Simulation summary

1. (1 0 0)-oriented GdCr2Si2 surface [I4/mmm, No. 139], 5.7 Å thick: r²SCAN (remark: doubtful) vacuum work function 4.09 eV